Calculated properties

Compound, System, Method, Remark, Result
"freestanding (001)-oriented HfO2 thin film 6 cation layers thick, cut from the ferroelectric orthorhombic Pca2_1 phase", "polar axis c, with 1 × (O replaced by 2 F) on each face per 26 Å² cell, faces named by its polarization as cut", HSE06 on r2SCAN+rVV10 geometries, "not checked against measurements; the film left that phase as it relaxed, and what it became depends on the search; rough, as the bare film leaves this phase", "ΔE per O → 2 F exchange vs. the bare slab (HF in, H2O out, negative if favorable) -2.336 eV"
a free-standing (011) film of 8 cation layers cut from polar orthorhombic (Pca21) Hf0.5Zr0.5O2, "polar axis c, Hf and Zr in alternate planes, 1×2 cell, with 3 × (OH⁻ added on the positive face and H⁺ added on the negative face) per 75 Å² cell", r2SCAN+rVV10, "not checked against measurements; includes the effect of the field from its faces' net charge; it may have no barrier to the lower form; rough, as the bare film leaves this phase; only metastable", "energy of reaction of the pristine film with H2O, per charge pair formed on its faces (negative if exothermic) -1.424 eV"